Formula; Space group; Case; Functional; Remark; Result
Ru6Pt; R-3m; -; r2SCAN+SOC; -; volume 13.8 Å³ per atom
V3Mo5N8; P-3m1; neutral point defect Vac_{Mo} (site 2 of 3), 32-atom cell; r²SCAN; -; "mean outward displacement of first-shell atoms from the defect site 0.003 angstrom; maximum host-atom displacement Δr_max 0.106 angstrom"
RhPt3Zn4; P4/mmm; point defect Pd_{Pt} (site 2 of 3), 8.33% Pd; r2SCAN+SOC; -; mean density of states in a window of roughly ±0.4 eV centred on EF 0.236 states/eV per atom
Pb2SO4F2; C2/c; point defect Cl_{F}, 1 in 8; HISS; -; "calculated widest band gap in the vicinity of the Fermi level 5.570 eV; calculated ε(lowest unoccupied) − ε(highest occupied) 5.570 eV"
MgCd2HgTe4; R3m; (11-20) surface, 9.2 Å film; HSE; -; ionization potential (IP) 5.77 eV
Y6BiSe5; C2/m; -; GGA-PBEsol; -; volume 24.2 Å³ per atom
CoPt4Ni3Si4; Pm; neutral point defect V_{Si} (next to 2 Co, 4 Ni and 3 Pt), 24-atom cell; GGA-PBEsol; -; mean density of states in a window of roughly ±0.4 eV centred on EF 0.605 states/eV per atom
TiNbMo4Ru2 (10-10); R-3m; 5.1 Å film; HSE; doubtful: it includes the strain energy of another functional's geometry; surface energy 2.46 J m-2